DFT results

DFT-r2SCAN predicts that ZrNb4 (C2/m) has a ⟨d⟩ from the Zr site to its 14 NNs of 3.120 angstrom.